Calculated properties

Au0.5W0.5 (Im-3m), random substitutional alloy
functional: DFT-r2SCAN
remark: The cell didn't keep the structure that is given, since its atoms lie 0.37 Å (rms) from their sites and it was strained by 9%, so its values are those of a distorted form
mean W–W bond distance in the given structure: 2.74 Å
⟨W–Au⟩ bond length: 2.87 Å
mean Au–Au bond distance in the given structure: 2.87 Å

Pt0.125Zn0.875O (P63mc), random substitutional alloy
functional: DFT-r2SCAN
remark: The cell didn't keep the structure that is given, since its atoms moved up to 1.1 Å from their sites, so its values are those of a distorted form
⟨Zn–O⟩ bond length: 1.99 Å
⟨Pt–O⟩ bond length: 2.24 Å

Ge0.267Hg0.733Te (F-43m), random substitutional alloy
functional: r²SCAN+rVV10
remark: The cell didn't keep the structure that is given, since its atoms moved up to 1.0 Å from their sites and it was strained by 5%, so its values are those of a distorted form
⟨Hg–Te⟩ bond length: 2.86 Å
⟨Ge–Te⟩ bond length: 2.87 Å

Ge0.75Ag0.25S (Pnma), random alloy
functional: r²SCAN+rVV10
remark: The cell didn't keep the structure that is given, since its atoms moved up to 1.5 Å from their sites and it was strained by 4%, so its values are those of a distorted form
⟨Ge–S⟩ bond length: 2.44 Å
⟨Ag–S⟩ bond length: 2.86 Å

Al3BiC3 (R-3m), random substitutional alloy
functional: DFT-r2SCAN
remark: The cell didn't keep the structure that is given, since its atoms moved up to 1.6 Å from their sites, so its values are those of a distorted form
⟨Al–C⟩ bond length: 2.10 Å
⟨Bi–C⟩ bond length: 2.58 Å

Pd0.25Cd0.75Se (P63mc), random substitutional alloy
functional: r²SCAN+rVV10
remark: The cell didn't keep the structure that is given, since its atoms moved up to 1.1 Å from their sites and it was strained by 6%, so its values are those of a distorted form
⟨Cd–Se⟩ bond length: 2.65 Å
⟨Pd–Se⟩ bond length: 2.50 Å

B1.5Al2.5C3 (R-3m), random substitutional alloy
functional: DFT-r2SCAN
remark: The cell didn't keep the structure that is given, since its atoms moved up to 1.0 Å from their sites, so its values are those of a distorted form
⟨Al–C⟩ bond length: 1.97 Å
⟨B–C⟩ bond length: 1.66 Å

Mg2.25Sn0.75N2 (Ia-3), random alloy
functional: DFT-r2SCAN
remark: The cell didn't keep the structure that is given, since its atoms moved up to 1.9 Å from their sites and it was strained by 6%, so its values are those of a distorted form
⟨Mg–N⟩ bond length: 2.25 Å
⟨Sn–N⟩ bond length: 2.49 Å

SrZr0.125Sn0.875O3 (I4/mcm), random alloy
functional: DFT-r2SCAN
remark: The cell didn't keep the structure that is given, since the atoms of one kind of site moved 0.38 Å together and its atoms lie 0.29 Å (rms) from their sites, so its values are those of a distorted form
⟨Zr–O⟩ bond length: 2.08 Å
⟨Sn–O⟩ bond length: 2.06 Å

SrHf0.5Sn0.5O3 (I4/mcm), random alloy
functional: DFT-r2SCAN
remark: The cell didn't keep the structure that is given, since the atoms of one kind of site moved 0.32 Å together, so its values are those of a distorted form
⟨Hf–O⟩ bond length: 2.07 Å
⟨Sn–O⟩ bond length: 2.06 Å

Mo0.367Ga0.633As (F-43m), random substitutional alloy
functional: DFT-r2SCAN
remark: The cell didn't keep the structure that is given, since its atoms moved up to 1.0 Å from their sites, so its values are those of a distorted form
⟨Ga–As⟩ bond length: 2.47 Å
⟨Mo–As⟩ bond length: 2.54 Å

Ta0.233Ni0.767B (Cmcm), random alloy
functional: DFT-r2SCAN
remark: The cell didn't keep the structure that is given, since its atoms moved up to 1.1 Å from their sites, so its values are those of a distorted form
⟨Ta–B⟩ bond length: 2.33 Å
⟨Ni–B⟩ bond length: 2.23 Å